At the transition-state theory on optB88-vdW//r2SCAN+rVV10 level, the reaction [C6H6N]* + GaMe3 → Me* + [C6H6N]GaMe2 (GaMe3 = trimethylgallium) at a full inhibitor layer of aniline (bound by aniline + OH* → C6H6N* + H2O; 4.2 per nm²), less one molecule per cell, on amorphous HfO2 with 6.7 OH/nm² (1.19 nm² surface unit cell, gas-phase pressure of 10 Pa) (remark: not checked against measurements; from a constrained structure, not a true saddle; one patch of a glass that a learned potential made; the products lie above the transition state; with estimated vibrations) shows a log10 of net reaction events per site per second at 150 °C, disregarding competing reactions of -8.5, a log10 of net reaction events per site per second at 250 °C, disregarding competing reactions of -7.5 and a log10 of net reaction events per site per second at 350 °C, disregarding competing reactions of -6.8.